DFT (r2SCAN) gives the (100) surface plane of W₂IrRh [I4/mmm, #139] (slab thickness = 3.9 Å) a surface energy σ of 3.22 J m⁻².

r2SCAN+rVV10 gives Ni at the As position (Ni_As) in AsOF [Cc, #9] (1 out of 12) a cell parameter a of 4.484 Å, a unit cell dimension b of 9.274 Å, a c of 4.536 Å, a doped-site bond distance d_avg, averaged over the 3 nearest neighbours of 1.814 Å and an atomic volume change ΔΩ/Ω_0 of -0.961 %.

HSEsol gives a bismuth substitutional on aluminum (next to 10 Al and 2 Mo) in MoAl₅ [R-3c, rhombohedral] (2.5% Bi) a density of states within about 0.4 eV of the Fermi energy of 0.253 states/eV per atom.

DFT (r2SCAN) gives Ru at the Co position (Ru_Co) (site 2 of 3) in Mn₃Co₄Pt [P4̄m2, #115] (1 out of 16) (remark: doubtful: the cells may be in different spin or electronic states, so their differences needn't come from the stated change) a density of states within about 0.4 eV of the Fermi energy of 0.662 states/eV per atom, a spin polarization near E_F of -18.93 % and a net μ_spin per cell of 23.2 μ_B.

DFT-PBEsol gives the (110) surface plane of Hf₃RhCo₂ [P4/mmm, #123] (slab thickness = 8.9 Å) a magnetic moment of 0.03 Bohr magnetons per atom.

DFT-PBEsol gives a (110) film of HfPdCu (about 7 Å thick, with Mn for the outermost Cu) a density of states within about 0.2 eV of the Fermi energy of 0.888 states/eV per atom, a spin polarization near E_F of -32.70 % and a highest spin moment of any atom of 3.331 μ_B.

DFT (r2SCAN) predicts that HgAsP [R3m] has a formation enthalpy of 0.04 eV per atom.

hybrid DFT (HSE06) predicts that the (010) surface plane of ZrPdGe [P2₁/m, #11] (slab thickness = 3.9 Å) has a theoretical E_g of 0.41 eV.

HSE06+D3 gives a two-dimensional (2D) nanosheet of SbGaTe₃ [P2₁/m, #11] (number of layers: 2) (remark: doubtful: the cell may not be fully relaxed) a theoretical E_g of 0.63 eV.

hybrid DFT (HSE06) gives the (110) surface plane of FePd₂Zn [P4/mmm, #123] (slab thickness = 7.8 Å) a density of states within about 0.2 eV of the Fermi energy of 0.216 states/eV per atom, a spin polarization near E_F of -36.66 % and a highest spin moment of any atom of 3.509 μ_B.

PBEsol+DMFT predicts that NaRhSe2 [R-3m] has a largest persistent d-electron local moment in the paramagnet of 0.000 μ_B and a max. d-shell μ_inst of 1.161 μ_B.

optPBE-vdW predicts that BaY₂S₃ [P3̄m1, #164] (remark: doubtful: it includes the strain energy of another functional's geometry) has a formation enthalpy of -2.22 eV per atom.

HISS gives SrHN [I4mm, #107] a theoretical lowest direct band-gap energy E_dir of 3.743 eV.

DFT (r2SCAN) gives neutral antisite Hf on the Ga sublattice (Hf_Ga) in LaHfAu₂Ga₂ [Amm2, #38] (24 atoms/cell) an average outward movement of the atoms coordinating the defect site of 0.011 Å and a maximum change in position of a host atom of 0.679 Å.

DFT-PBEsol predicts that In at the Pb position (In_Pb) in pyrite-type PbO₂ [Pa3̄, #205] (1 out of 8) has a net μ_spin per cell of 1.031 μ_B and a highest spin moment of any atom of 0.097 μ_B.

mBEEF predicts that a neutral N vacancy (V_N) (next to 2 Sc and 4 Y) in ordered YSc₁.₅In₀.₅N₃ [P2/m, #10] (24-atom cell, chemical potentials of the pure elements) (remark: doubtful: it includes the strain energy of another functional's geometry) has a ΔE_f of 4.28 eV.

DFT-PBEsol predicts that a film with its surfaces parallel to the (100) planes of SrCuZnGe₂ (thickness ≈ 9 Å, indices referred to the ordered cell) has a work function φ of 3.86 eV.

r2SCAN+rVV10 gives the (0001) surface plane of Sc₂Hf₂Co₃ [R3̄m, #166] (slab thickness = 14.0 Å) a work function φ of 3.02 eV.

SevenNet-0 (machine-learned potential) predicts that PdAu₈Zn₆ [R3̄, #148] (remark: without LO-TO splitting) has an ω_max(Γ) of 177 cm^-1.

DFT (r2SCAN) gives a neutral S vacancy (V_S) (site 2 of 7) in TaW₃S₇Se [Cm, #8] (24-atom cell, chemical potentials of the pure elements) (remark: doubtful: it includes the strain energy of another functional's geometry) a ΔE_f of 3.55 eV.

DFT-PBEsol gives Mo at the W position (Mo_W) in WZnAl₂ [I4̄m2, #119] (1 out of 9) a density of states within about 0.4 eV of the Fermi energy of 0.177 states/eV per atom.

HISS gives a neutral N vacancy (V_N) (site 2 of 2) in Ca₃CrN₃ [Cmcm, #63] (28 atoms/cell) (remark: doubtful: differences from other cells or methods may come from unequal k-meshes, smearings or other settings) a highest spin moment of any atom of 2.406 μ_B.

r2SCAN+SOC predicts that the (001) surface of Ca6Pt5Au [Immm] (22.0 Å film) (remark: doubtful: it includes the strain energy of another functional's geometry) has a surface energy σ of 0.88 J m⁻².

MACE-MPA-0 (machine-learned potential) gives a neutral Ga interstitial in MgAu8Ga2 [P-1] (33-atom cell, from the pure elements) a ΔE_f of 0.32 eV.

WC gives Mn₃Ge [I4/mmm, #139] a density of states within about 0.4 eV of the Fermi energy of 0.658 states/eV per atom, a spin polarization near E_F of -41.31 % and a highest spin moment of any atom of 2.569 μ_B. Experiment gives it an ordered moment of 1.9 μB (D0_22, for Mn, 298 K, composition Mn3.4Ge, site II).

DFT-PBEsol gives PtRh₃Ni₂Al₆ [I4mm, #107] a K_0 of 196 GPa.

hybrid DFT (HSE06) predicts that HgSnSe [P3m1, #156] has a formation enthalpy of -0.22 eV per atom.

hybrid DFT (HSE06) gives Ti at the Ir position (Ti_Ir) in D019 WIr₃ (1 out of 18) a ΔE_sub of -0.50 eV.

DFT (r2SCAN) predicts that ordered Cd₀.₂₅Hg₀.₂₅Zn₀.₅SnSb₂ [C2, #5] has a formation enthalpy of -0.04 eV per atom.

DFT-PBEsol gives LaCuGa₃ [Fmm2, #42] a K_0 of 89 GPa.

MS-B86bl predicts that Ti at the Hf position (Ti_Hf) (next to 6 N) in Hf₂Nb₂CN₃ [P4/mmm, #123] (1 out of 8) (remark: doubtful: it includes the strain energy of another functional's geometry) has a ΔE_sub of 0.18 eV.

r2SCAN+D3(BJ) predicts that Sn at the Ta position (Sn_Ta) in rhombohedral double perovskite Ba₂BiTaO₆ (1 out of 4) has a ΔE_sub of 5.93 eV.